HSE06 run on free-standing Janus MoSSe ML (2H) containing C at one Se site (remark: such sites, shapes and spins missed their lab check) finished: overall spin moment when the charge is +1 = 1 μB, separation between the C atom and its closest neighbour, Mo, for q = +1 = 1.99 Å, Bader partial charge on the C atom, cell charge +1 = -0.89 e, overall spin moment when the charge is 0 = 0.0 μB, separation between the C atom and its closest neighbour, Mo, for q = 0 = 2.01 Å, Bader partial charge on the C atom, cell charge 0 = -0.88 e
r²SCAN run on La interstitial in hydrogenated amorphous silicon (a-Si:H, 10 at.% H), charge +2 e, most stable site in each amorphous cell, cell-averaged (remark: a learned potential made the glass; charge or spin leaves the guest in some cells) finished: total magnetic moment = 1 μB
HSE06 run on Cd on Ga's site in free-standing monolayer GaSe (remark: such sites, shapes and spins missed their lab check) finished: overall spin moment when the charge is -1 = 0.0 μB, separation between the Cd atom and its closest neighbour, Ga, for q = -1 = 2.56 Å, Bader partial charge on the Cd atom, cell charge -1 = 0.52 e
HSE06 run on an N dangling bond (backed by two Si) with S in place of the N near the interface of Si3N4 on Si(001), 0.6 Å into the amorphous Si3N4 from interface 2 (remark: one site in one model) finished: total spin magnetisation in charge state 0 = 0.00 μB, shortest bond length of the S atom, to Si, charge state 0 = 2.052 Å, partial charge of the sulfur atom from intrinsic atomic orbitals, charge state 0 = -0.37 e
HSE06 run on V_N near the Si4O5N2/Si(001) interface, within a-Si4O5N2, 3.4 Å beyond interface 1, first shell of 3 Si (remark: one site in one model) finished: total spin magnetisation in charge state 0 = 1 μB, minimum Si–Si distance across the vacancy (q = 0) = 2.47 Å, largest Hirshfeld atomic magnetic moment, on Si, in charge state 0 = 0.32 μB
HSE06 run on an O vacancy with added N near the interface of amorphous Al2O3 on amorphous InGaZnO4, 2.0 Å into the amorphous Al2O3 from interface 1 (remark: one site in one model) finished: total spin magnetisation in charge state 0 = 1 μB, shortest bond length of the N atom, to Al, charge state 0 = 1.879 Å, partial charge of the nitrogen atom from intrinsic atomic orbitals, charge state 0 = -0.76 e, largest Hirshfeld atomic magnetic moment, on N, in charge state 0 = 0.73 μB
HSE06 run on an O vacancy with added H near the interface of amorphous SiO2 on amorphous InGaZnO4, 0.7 Å into the amorphous InGaZnO4 from interface 2 (remark: one site in one model) finished: total spin magnetisation in charge state +1 = 0.00 μB, shortest bond length of the H atom, to Si, charge state +1 = 1.606 Å, partial charge of the hydrogen atom from intrinsic atomic orbitals, charge state +1 = -0.25 e
HSE06 run on vacant N site near the boundary between SiO2 and GaN(1-100), depth 3.4 Å in GaN from interface 2, 4 Ga nearest neighbours (remark: one site in one model) finished: total spin magnetisation in charge state +2 = 1 μB, minimum Ga–Ga distance across the vacancy (q = +2) = 3.38 Å, largest Hirshfeld atomic magnetic moment, on Ga, in charge state +2 = 0.19 μB
HSE06 run on interstitial-type H defect near the boundary of non-crystalline HfO2 on non-crystalline In2O3, 0.9 Å from interface 2 in a-HfO2, bonded to 1 O for q = +1 and to 2 In for q = -1 (remark: one site in one model) finished: total spin magnetisation in charge state -1 = 0.00 μB, shortest bond length of the H atom, to In, charge state -1 = 1.879 Å, partial charge of the hydrogen atom from intrinsic atomic orbitals, charge state -1 = -0.19 e
HSE06 run on Ti replacing Ga, plus added H, near the interface of an amorphous HfO2 layer on amorphous InGa3Zn2O8, 3.0 Å from interface 1 on the amorphous InGa3Zn2O8 side (remark: one site in one model) finished: total spin magnetisation in charge state +2 = 0.00 μB
HSE06 run on O-deficient site (V_O) with added H close to the a-HfO2/a-InGaZn4O7 interface, 0.6 Å from interface 1 on the amorphous InGaZn4O7 side (remark: one site in one model) finished: total spin magnetisation in charge state +1 = 0.00 μB, shortest bond length of the H atom, to Ga, charge state +1 = 1.603 Å, partial charge of the hydrogen atom from intrinsic atomic orbitals, charge state +1 = -0.24 e
HSE06+D3(BJ) run on O dangling bond (backed by three Hf) near the interface of amorphous HfO2 on monolayer MoS2, 1.5 Å from interface 2 on the amorphous HfO2 side (remark: one site in one model) finished: total spin magnetisation in charge state 0 = 1 μB, shortest bond length of the O atom, to Hf, charge state 0 = 2.247 Å, partial charge of the oxygen atom from intrinsic atomic orbitals, charge state 0 = -0.62 e, largest Hirshfeld atomic magnetic moment, on O, in charge state 0 = 0.58 μB
HSE06 run on V_O near the HfO2/Si(001) interface, bottom Si(001)/a-HfO2 interface #2, 3.2 Å into the a-HfO2, site bonded to 3 Hf (remark: one site in one model) finished: total spin magnetisation in charge state 0 = 0.00 μB, minimum Hf–Hf distance across the vacancy (q = 0) = 3.20 Å
HSE06 run on near-interface H interstitial in SiO2/Si(110), 0.0 Å from interface 2 into the Si, q = +1: bonded to 1 O, q = -1: bonded to 1 Si (remark: one site in one model) finished: total spin magnetisation in charge state 0 = 1 μB, shortest bond length of the H atom, to Si, charge state 0 = 1.498 Å, partial charge of the hydrogen atom from intrinsic atomic orbitals, charge state 0 = -0.14 e, largest Hirshfeld atomic magnetic moment, on Si, in charge state 0 = 0.38 μB
HSE06 run on chlorine atom replacing sulfur in a free-standing 1T-HfS2 monolayer (remark: a carrier spreads over the cell; such sites, shapes and spins missed their lab check) finished: overall spin moment when the charge is 0 = 1 μB, separation between the Cl atom and its closest neighbour, Hf, for q = 0 = 2.71 Å, Bader partial charge on the Cl atom, cell charge 0 = -0.73 e
HSE06 run on Si vacancy near the interface of SiO2 on 4H-SiC(11-20), in 4H-SiC, 3.8 Å from interface 2, site coordinated by 4 C (remark: one site in one model; the defect moves or rebonds away from this site) finished: total spin magnetisation in charge state +2 = 0.00 μB, minimum C–C distance across the vacancy (q = +2) = 1.51 Å
HSE06 run on Au adatom on freestanding monolayer 2H-WS2 under 4% biaxial tensile strain (remark: such sites, shapes and spins missed their lab check) finished: overall spin moment when the charge is +1 = 0.0 μB, separation between the Au atom and its closest neighbour, S, for q = +1 = 2.26 Å, height of the Au atom above the outermost atomic plane (q = +1) = 2.18 Å, Bader partial charge on the Au atom, cell charge +1 = 0.32 e, overall spin moment when the charge is 0 = 1 μB, separation between the Au atom and its closest neighbour, S, for q = 0 = 2.39 Å
HSE06 run on N on O's site with added H near the interface of amorphous Al2O3 on amorphous InGaZn4O7, 6.4 Å into the amorphous InGaZn4O7 from interface 1 (remark: one site in one model) finished: total spin magnetisation in charge state +2 = 0.00 μB
HSE06 run on N dangling bond (backed by two Si) near the interface of SiO2 on Si3N4 (model 2), 5.1 Å from interface 1 on the amorphous Si3N4 side (remark: one site in one model) finished: total spin magnetisation in charge state -1 = 0.00 μB, shortest bond length of the N atom, to Si, charge state -1 = 1.621 Å, partial charge of the nitrogen atom from intrinsic atomic orbitals, charge state -1 = -1.19 e
rev-vdW-DF2 on r²SCAN+rVV10 geometries run on He/h-BN (one atom on a free-standing monolayer with a single B vacancy), at the bottom of the physisorption potential well finished: total spin magnetic moment = 1 μB, size of the largest atomic moment that opposes the main one (in its PAW sphere) = 0.38 μB, size of the largest atomic moment (in its PAW sphere) = 0.52 μB
HSE06 run on O-deficient site (V_O) with added F close to the a-HfO2/a-SiO2 interface, 1.2 Å from interface 1 on the amorphous HfO2 side (remark: one site in one model) finished: total spin magnetisation in charge state +1 = 0.00 μB, shortest bond length of the F atom, to Hf, charge state +1 = 2.134 Å, partial charge of the fluorine atom from intrinsic atomic orbitals, charge state +1 = -0.51 e
HSE06 run on copper atom replacing tin in a free-standing 1T-SnS2 monolayer (remark: such sites, shapes and spins missed their lab check) finished: overall spin moment when the charge is +2 = 1 μB, separation between the Cu atom and its closest neighbour, S, for q = +2 = 2.27 Å, Bader partial charge on the Cu atom, cell charge +2 = 0.67 e, separation between the Cu atom and its closest neighbour, S, for q = +1 = 2.38 Å, Bader partial charge on the Cu atom, cell charge +1 = 0.77 e, overall spin moment when the charge is 0 = 1 μB
HSE06 run on oxygen vacancy after H addition in the near-interface region of Al2O3 (amorphous) on In2O3(001) (bixbyite), depth into In2O3 (bixbyite) from interface 1: 2.4 Å (remark: one site in one model) finished: total spin magnetisation in charge state +1 = 0.00 μB, shortest bond length of the H atom, to In, charge state +1 = 2.048 Å, partial charge of the hydrogen atom from intrinsic atomic orbitals, charge state +1 = -0.24 e
HSE06-D3(BJ) on r²SCAN+rVV10 geometries run on free-standing monolayer h-BN with a single N vacancy, in a periodic sheet of 71 atoms finished: total spin magnetic moment = 1 μB, calculated gap between the filled and empty levels at Γ = 1.85 eV